Calculated properties

monoclinic Zn4Ir2Ru2ScMg3 (Cm, monoclinic) was studied in DFT-r2SCAN, where its formation energy per atom equals -0.31 eV atom⁻¹. The (010) surface plane of double perovskite ZrLa2MgO6 (5.8 Å thick) was studied in HISS+SOC, where its VBM depth below vacuum equals 6.53 eV. A neutral vacant Te site (site 1 of 2) in trigonal Rh2Te (P31m, trigonal) (27-site supercell, μ_Rh at the Rh-rich limit) was studied in DFT-r2SCAN, where its energy of formation equals 2.97 eV. rhombohedral AlGa4InN6 (R3, rhombohedral) was studied in DFT-HSE06, where its computed largest energy gap near the Fermi level equals 2.995 eV and its computed occupied-unoccupied gap equals 2.995 eV. Cd incorporated on the As sublattice in tetragonal NbAs (I41md, tetragonal) (sublattice concentration 1/18) was studied in DFT-r2SCAN, where its lattice parameter a equals 3.474 Å, its lattice constant c equals 11.78 Å, its average distance from the impurity site to the 6 nearest atoms equals 2.757 Å and its ΔV/V (per-atom volumes) equals 1.053 %. RuNiCuAl2 (I4mm) was studied in HISS, where its computed Eg equals 0.00 eV. Within HISS, a sheet of CrGaSe3 (P21/m) (2 layers) is found to have an electron affinity χ of 4.55 eV. Zr incorporated on the Ti sublattice in trigonal TiB2 (P-3m1, trigonal) (sublattice concentration 1/18) was studied in optB86b-vdW (remark: doubtful: it includes the strain energy of another functional's geometry), where its ΔE_sub equals 0.64 eV.